Computed values

Task: estimate the DFT (r2SCAN) result for Ca2CoRu3B4 [C2].
Answer: bulk modulus 158 GPa

Task: estimate the r²SCAN+U result for orthorhombic MnBF$_{5}$ [Pnma, No. 62].
Answer: bulk modulus 25 GPa

Q: What does DFT (r2SCAN) give for triclinic silver(I) molybdate (Ag$_{2}$MoO$_{4}$) [P$\bar{1}$, No. 2]?
A: The bulk modulus is 58 GPa.

Q: What does DFT (r2SCAN) give for monoclinic CoHf$_{2}$As [P2$_{1}$/m, No. 11]?
A: The bulk modulus is 148 GPa.

Task: estimate the r²SCAN+rVV10 result for monoclinic HfPdTe$_{2}$ [P2$_{1}$/c, No. 14].
Answer: bulk modulus 31 GPa

Q: What does DFT (r2SCAN) give for half-Heusler BiCuMg?
A: The bulk modulus is 64 GPa.

Q: What does DFT (r2SCAN) give for cubic InIrLi$_{2}$ [F$\bar{4}$3m, No. 216]?
A: The bulk modulus is 91 GPa.

Task: estimate the DFT (r2SCAN) result for monoclinic Pd$_{8}$Ge$_{2}$Sb [C2/m, No. 12].
Answer: bulk modulus 148 GPa

Task: estimate the DFT (r2SCAN) result for orthorhombic Co$_{4}$Zr$_{3}$Ge$_{4}$ [Immm, No. 71].
Answer: bulk modulus 151 GPa

Q: What does DFT (r2SCAN) give for triclinic silver(I) dichromate (Ag$_{2}$Cr$_{2}$O$_{7}$) [P$\bar{1}$, No. 2]?
A: The bulk modulus is 44 GPa.

Q: What does r²SCAN+rVV10 give for CdNb2O6 [Pbcn]?
A: The bulk modulus is 147 GPa.

Task: estimate the r²SCAN+rVV10 result for cubic InSr$_{3}$O [Pm$\bar{3}$m, No. 221].
Answer: bulk modulus 44 GPa

Task: estimate the DFT (r2SCAN) result for trigonal PtCs$_{2}$C$_{2}$ [P$\bar{3}$m1, No. 164].
Answer: bulk modulus 37 GPa

As measured, Co2Zr (Fd-3m) has a bulk modulus of 153 GPa.
Q: What does DFT-PBEsol give for cubic Co$_{2}$Zr [Fd$\bar{3}$m, No. 227]?
A: The bulk modulus is 209 GPa.

Q: What does DFT (r2SCAN) give for Zr2NiAl3 [R-3m]?
A: The bulk modulus is 131 GPa.

Q: What does r²SCAN+rVV10 give for rhombohedral Au$_{3}$K$_{3}$Sb$_{2}$ [R$\bar{3}$m, No. 166]?
A: The bulk modulus is 25 GPa.

Task: estimate the DFT (r2SCAN) result for Lu2SI2 [R-3m].
Answer: bulk modulus 22 GPa

Task: estimate the DFT (r2SCAN) result for MgHf3N [Pm-3m].
Answer: bulk modulus 144 GPa

Task: estimate the r²SCAN+rVV10 result for monoclinic AuRuSb$_{6}$ [C2/m, No. 12].
Answer: bulk modulus 86 GPa

Task: estimate the DFT (r2SCAN) result for MnPtBe2 [Fm-3m].
Answer: bulk modulus 168 GPa

Q: What does r²SCAN+rVV10 give for La4As2O [I4/mmm]?
A: The bulk modulus is 78 GPa.

Task: estimate the r²SCAN+rVV10 result for hexagonal CdSc$_{6}$Te$_{2}$ [P$\bar{6}$2m, No. 189].
Answer: bulk modulus 75 GPa

Measurements on Ca(OH)2 (P-3m1) find a bulk modulus of 33 GPa.
Q: What does DFT (r2SCAN) give for monoclinic slaked lime (Ca(OH)$_{2}$) [P2$_{1}$/c, No. 14]?
A: The bulk modulus is 56 GPa.

Task: estimate the r²SCAN+rVV10 result for tetragonal Ga$_{2}$BiS$_{4}$ [P4/nnc, No. 126].
Answer: bulk modulus 28 GPa